Calculated properties

(0001) surface of β-Si3N4 terminated by NH2 (6.0 nm⁻²) and NH (6.0 nm⁻²), etch step (*N)2(*NH)Ge(NH2) + HCl(g) → (*N)2(*NH)GeCl + NH3(g) (HCl replacing NH2; Ge in place of the reacting Si atom), computational cell spanning 1.50 nm² in the surface plane by HSE06-D3(BJ)//r2SCAN+rVV10 (remark: r2SCAN+rVV10 missed its lab check on barriers; a higher saddle may lie on the way; the saddle covers only a later part of the step) => ΔE‡ measured from the separated reactants 0.29 eV
Zn2SnO4 (P4122) with W at 1.5×10²¹ cm⁻³ on 6.25% of Zn sites, charge-neutral periodic doping, site bonded to 6 oxygen atoms, cell fixed to the undoped r2SCAN lattice, dopant site symmetry 2, no spin-orbit interaction by TASK on r2SCAN geometries (remark: not checked against measurements) => Fermi level relative to the conduction band minimum 1.247 eV
α-cristobalite SiO2(101) with 4.9 single silanols per nm², band of the antisymmetric Ir-C stretch of CH bonded to two C and Ir (mixed with the skeletal bend at CH bonded to two C and Ir; one mode per cell) at the reacting site after the step O-H* + Ir(MeCp)(chd) → O-Ir(chd)* + MeCpH (chd = 1,3-cyclohexadiene), 1.6 nm² cell by rev-vdW-DF2 (remark: not checked against measurements; the product may have lower forms) => integrated IR absorption intensity per cell, polarised along the surface normal 0.7 km/mol
(111)A-oriented InP with a clean 2×2 surface, reaction Zn(CH3)2(g) → ZnCH3* + CH3* (dissociative adsorption; ZnCH3 goes to the P atom and CH3 to the In atom) at two bonded surface atoms (bare In and bare P), cell cross-section 1.80 nm² parallel to the surface by r2SCAN+rVV10 => R(Zn-P) in the transition-state geometry, new bond 2.44 angstrom, R(C-In) in the transition-state geometry, new bond 2.51 angstrom, R(Zn-C) in the transition-state geometry, bond broken 2.12 angstrom, lower bound on the TS imaginary frequency 21 cm-1
N2* on O-precovered Ru(0001), 9.8 O nm⁻², 1.02 nm² of surface per periodic cell by r2SCAN+rVV10//rev-vdW-DF2 (remark: the same calculation in rev-vdW-DF2 missed its lab check on clean surfaces) => adsorbate binding energy (negative = attractive) -0.71 eV, change in adsorption energy relative to the clean surface (positive = weaker binding) 0.13 eV
Ge vacancy near the GeO2/Ge(001) interface, Ge side of interface 1, depth 3.5 Å, site with 4 Ge neighbors, E_F = E_VBM of Ge, Ge reference by r²SCAN (remark: one site in one model; a nearby site is lower; a lower state of another sort isn't counted; not converged with the cell's size; not checked against measurements) => E_form(q = 0) 3.06 eV, E_form(q = -1) 2.81 eV
hydroxylated m-ZrO2(-111) slab with 4.5 bridge-bonded OH per nm² of surface, C atom (bonded to O and Co; one of 2 alike) of intact adsorbed CoCp(CO)2, areal coverage of 0.75 per square nanometer by r2SCAN on r2SCAN+rVV10 geometries => ground-state Bader charge of C 0.95 e
germanium, sulfur–carbon defect pair (S(Ge)–C(Ge)), at the measured lattice, charge +1, spin 1/2, about C3v symmetry, nucleus: Ge with 4 Ge at 2.44 to 2.50 Å, 3.9 Å from the atom with the most spin, mean of 6 alike by PBEsol on HSE06 geometries (remark: the isotropic part lacks core polarization) => isotropic component of the germanium-73 hyperfine tensor -3.90 MHz, anisotropic ⁷³Ge hyperfine coupling constant b (A∥ = a + 2b) -0.42 MHz
fluorinated (-111) surface of monoclinic HfO2 with 18.3 F atoms per nm², N atom (bonded to H and 2 C, and to Hf of the surface) of intact adsorbed HNMe2, areal coverage of 0.76 per square nanometer by r2SCAN ΔSCF on r2SCAN+rVV10 geometries (remark: its lab check passed, but had no case like this; the surface is metastable, as it has a lower form; a bond of the surface opens) => N 1s core ionization energy (relative to the vacuum level of the surface with no adsorbate, calibrated using one experimental peak) 406.15 eV
the gas-phase dissociative ionization e⁻ + BMe2(OPh) → BMe2⁺ + OPh + 2 e⁻ by PBE0-D3(BJ)//ωB97X-D3(BJ) (remark: not checked against measurements) => thermodynamic threshold (T = 0 K) 10.93 eV
aluminum nitride, aluminum self-interstitial (Al(i)), net magnetization 1 μB (q = 0), 0 μB (q = -1), metastable geometry for q = 0 by DD-r2SCAN => (−/0) charge transition level above the VBM 5.64 eV, (−/0) charge transition level below the CBM 1.01 eV
amorphous GaZnO_x (Ga/Zn = 1/1), O atom (bonded to 1 Ga and 2 Zn; 2.91 Å from the defect) at an O vacancy holding one H (charge +1; as H on metal; the missing O was bonded to 1 Ga and 3 Zn; nearest metals Ga at 1.9 Å, Zn at 2.1 Å, Zn at 2.7 Å, Ga at 2.8 Å and Zn at 3.1 Å) by LAK on r2SCAN geometries (remark: such values missed their lab check; a learned potential made the glass) => ¹⁷O quadrupolar coupling constant C_Q 3.73 MHz
corundum (alumina), chromium incorporated on the aluminum sublattice (Cr(Al)), charge +2, spin 1/2, about C1 symmetry, nucleus: Cr with 6 O at 1.68 to 1.98 Å, part of the defect and with the most spin by DD-PBE0 on HSE06 geometries (remark: not checked against measurements) => ⁵³Cr quadrupolar coupling constant C_Q -31.2 MHz
beta-gallium oxide (space group No. 12), vacancy–zirconium defect pair (Vac(Ga)–Zr(Ga)), occupying the Ga(4 O, mean 1.84 Å) and Ga(6 O, mean 2.00 Å) sites, net magnetization 1 μB in charge state -1 and 0 μB in charge state -2, metastable configuration in charge states -1 and -2 by HISS (remark: one charge is never the lowest (negative U); such barriers missed their lab check, and real ones can be far lower) => E_b,n (classical, CC diagram, q = -1 before capture) 0.26 eV, activation barrier for capture of an electron at charge -1, Marcus model 0.26 eV
H2O attack on the Si–Si bond of the silicon model cluster SiH3–SiH3 in aqueous solution, no explicit water beyond the model, etchant concentration 1 mol·L⁻¹, direct mechanism, no adduct formed by ωB97M-V/SMD//B3LYP-D4 (remark: this method missed its lab check) => electronic energy of the transition state relative to the separated reactants (Si-O forms, Si-Si breaks and H transfer) 149.2 kJ/mol, electronic energy of the product complex relative to the isolated reactants -77.2 kJ mol⁻¹
pristine (110) face of RuO2, ordered monolayer of the thiol C8H18S (R-SH → RS* + H*, R = octyl, H* on a surface anion) by BEEF-vdW on rev-vdW-DF2 geometries (remark: not checked against measurements; r2SCAN+rVV10's magnetism here may be an artefact; a small difference, which magnifies errors; at one density or more, without spin, though the layer may be magnetic) => incremental reaction energy per added molecule (2.55 → 3.40 nm⁻², negative if exothermic) -1.6 eV